Calculated properties

## Ir1 Nb1 Ta2 in P42/mmc, no. 131, neutral vacancy on the Ta sublattice (V_Ta), supercell size: 32 atoms, reference: pure elements
r2SCAN+SOC results
remark: doubtful: it includes the strain energy of another functional's geometry
formation enthalpy: 3.51 eV

## 2H-WTe2 in P63/mmc, sheet, 4 layers
r2SCAN+rVV10 results
CBM depth below vacuum: 3.76 eV